First-principles data

Q: What does r2SCAN shifted to the HSE06 gap give for Li2ScCl5 (space group Cmcm)?
A: The real part of the refractive index for E ∥ a at 589 nm is 1.72, the nb(589 nm) is 1.75 and the index of refraction along c at a wavelength of 589 nm is 1.78.